formula & case & functional & remark & result \\
\hline
SiMe3(NHSiMe3) adsorbed on Ge(100)-(2×1), with one OH and one H on each dimer, and every OH on the same side of the row & coverage 0.78 per nm², intact & r²SCAN+rVV10 & - & shortest hydrogen bond (O-H···N, from the surface's H to the acceptor) 1.86 Å; largest change in Si-N bond length on adsorption 0.021 Å; largest change in N-H bond length on adsorption 0.012 Å \\
HNMe2 adsorbed on fluorinated rutile GeO2(110), with 5.6 terminal F and 5.6 bridging F per nm² & coverage 0.93 per nm², intact & r²SCAN+rVV10 & the gap nearly closes, so it's sensitive to the cell and method & shortest hydrogen bond (N-H···F, from the adsorbate's H to the acceptor) 2.12 Å; largest change in C-N bond length on adsorption -0.019 Å \\
EtOH adsorbed on GaAs(100)-(2×2), ending in As-S pairs & coverage 0.78 per nm², intact & r²SCAN+rVV10 & - & shortest hydrogen bond (O-H···S, from the adsorbate's H to the acceptor) 2.40 Å; largest change in C-O bond length on adsorption 0.013 Å \\
acetylacetone (enol) adsorbed on Si(111), with one OH on each top Si atom & coverage 0.87 per nm², intact & r²SCAN+rVV10 & an idealized termination & shortest hydrogen bond (O-H···O, from the surface's H to the acceptor) 1.74 Å; largest change in O-H bond length on adsorption -0.028 Å \\